Computed values

| Formula | System | Functional | Remark | Initial-state term of ΔE<sub>B</sub>(F 1s) relative to F attached to W in WF<sub>6</sub> gas [eV] |
|---|---|---|---|---|
| a-Al<sub>2</sub>O<sub>3</sub> functionalized with OH at 7.2 groups/nm² | F atom (in F5W; bonded to W) of the adsorbed product of the step O-H* + WF6 → O-WF5* + HF, coverage 0.90 per nm² | r2SCAN ΔSCF on r2SCAN+rVV10 geometries | not checked against measurements; one small patch, and a learned potential made the glass; the surface is metastable, as it has a lower form; the product may have lower forms | -2.09 |